(110) surface of molybdenum with a 2×1 superstructure of oxygen in threefold hollows at half-monolayer coverage, surface Mo atom (bonded to H, O and 10 Mo; 1.1 Å below the adsorbate-free surface's top heavy atom) beside reacted HCl (split into Cl (on Mo) and H (on Mo)), coverage 0.89 per nm² by r²SCAN on r²SCAN+rVV10 geometries (remark: other products may be lower) → Bader charge of Mo (ground state) 0.53 e, Bader charge of Mo (with the core hole, counting its charge) 0.08 e